Calculated properties

Si(100)-(2×1):H, one H per surface dimer atom, reaction Si-H* + SiH2(NEt2)2 → Si-SiH2(NEt2)* + HNEt2 (ligand exchange on a hydrogen-ended surface), periodic surface cell, 1.18 nm² / RPBE//r²SCAN+rVV10 (remark: not checked against measurements; a higher saddle may lie on the way; a lower path may exist; crowded by its periodic images; the by-product is still bonded; the saddle covers only part of the step; the saddle may be that of another motion) / reverse activation energy from the adsorbed products: 0.20 eV